DFT results

HISS gives a regular C-C bond near the interface of SiO2 on the polar faces of 4H-SiC (model 4) (1.1 Å into the 4H-SiC from interface 1, the Si face, (0001), of 4H-SiC against SiO2, at a site bonded to 1 C + 3 Si) (remark: one site in one model; shallow levels aren't counted) a stable charge state across the 4H-SiC band gap of 0.00 e.